Simulation summary

Crystal & System & Theory & Remark & Result \\
\hline
amorphous SiO2 with 4.1 OH per nm² & MoO2Cl2 adsorbed on a full inhibitor layer of benzotriazole (bound by benzotriazole + OH* → C6H4N3* + H2O; 2.1 per nm²), 1.45 nm² cell, gas at 10 Pa & transition-state theory on optB88-vdW//r2SCAN+rVV10 & not checked against measurements; one patch of a glass that a learned potential made; the slab has a lower form; with estimated vibrations & log10(equilibrium coverage) of the molecularly adsorbed species at 400 °C, as a fraction of sites and with reactions neglected -4.6 \\
InGaZnO$_4$ in the amorphous phase & Ga atom (bonded to 4 O; 3.93 Å from the defect) at an O vacancy holding one H (charge -1; as H on metal; the missing O was bonded to 2 Ga and 2 Zn; nearest metals Zn at 2.0 Å, Ga at 2.0 Å, Zn at 2.0 Å, Ga at 2.4 Å and Zn at 3.3 Å) & HSE06 on r2SCAN geometries & such values missed their lab check; a learned potential made the glass; metals trap two of the electrons, and in HSE06 such forms are almost never as stable as charge +1; the sign means little, as η is near 1 & ⁷¹Ga quadrupole coupling C_Q (eQV_zz/h) 14.4 MHz \\